First-principles data

Calculations on rhombohedral FeZn5 (space group R32, no. 155) with DFT-HSE06 (remark: not the ground state) yield a lowest Γ-point phonon frequency excluding acoustic modes (imaginary reported as negative) of -239.9 cm^-1.
With DFT-r2SCAN, we obtain for AlB4N5 (space group Imm2) (-1% biaxial strain in the (001) plane) a lowest Γ-point phonon frequency excluding acoustic modes (imaginary reported as negative) of 303.0 cm^-1, a lattice thermal conductivity (κ_xx + κ_yy + κ_zz)/3 at room temperature of 211.1 W/mK and a κ_l,avg (300 K, no isotope scattering) of 243.0 W/mK.
With DFT-r2SCAN, we obtain for tetragonal NaLi2BrI2 (space group I4/mmm, no. 139) (at 1 GPa) a lowest Γ-point phonon frequency excluding acoustic modes (imaginary reported as negative) of 50.19 cm^-1, an average high-frequency dielectric constant of 3.492, an orientationally averaged refractive index in the long-wavelength limit of 1.869 and an extraordinary minus ordinary refractive index of -0.019.
With PET-MAD-S 1.6 (machine-learned potential), we obtain for rhombohedral MgLaAgAu (space group R3m, no. 160) a lowest Γ-point phonon frequency excluding acoustic modes (imaginary reported as negative) of 76.98 cm^-1.
Calculations on trigonal Ba3Au2Zn2As4 (space group P-3m1, no. 164) (-1.5% uniaxial strain along [1-100]) with SevenNet-l3i5 (machine-learned potential) yield a lowest Γ-point phonon frequency excluding acoustic modes (imaginary reported as negative) of 28.15 cm^-1.
With DFT-HSE06, we obtain for V5Mo (space group P-3m1) (+2.4% biaxial strain in the (0001) plane) a lowest Γ-point phonon frequency excluding acoustic modes (imaginary reported as negative) of 138.9 cm^-1.
Calculations on rhombohedral H4GeNCl3 (space group R3, no. 146) (at 2 GPa) with MACE-MPA-0+D3(BJ) (machine-learned potential) yield a lowest Γ-point phonon frequency excluding acoustic modes (imaginary reported as negative) of 35.19 cm^-1.
With N12, we obtain for Hg4CdSeTe4 (space group R3m) a lowest Γ-point phonon frequency excluding acoustic modes (imaginary reported as negative) of 17.38 cm^-1.